Calculated properties

crystal, space group, theory, result
orthorhombic SmAlO3, "Pnma, #62", r2SCAN meta-GGA, effective electron mass in the a direction 0.58 m0; electron effective mass along the b axis 0.97 m0; electron m* (∥ c) 1.2 m0
TmRuSi, Pnma, r2SCAN meta-GGA, average Bader charge of Tm 1.56 e; average Bader charge of Ru -1.28 e; average Bader charge of Si -0.28 e
RbLiN2H4S2O6, P-1, r2SCAN shifted to the HSE06 gap, direct-transition absorption onset at α = 1 × 10⁴ cm⁻¹ 7.97 eV; calculated absorption onset energy minus bandgap 0.76 eV; direct-transition absorption onset at α = 10 × 10⁴ cm⁻¹ 9.14 eV; optical absorption coefficient for vertical transitions at a wavelength of 589 nm 0.00 per μm; ideal solar conversion efficiency of a 0.5 micron thick PV cell without phonon-assisted absorption 0.0 %
monoclinic La4IrAsSe2, "P2/m, #10", r2SCAN+rVV10, bulk modulus K 69 GPa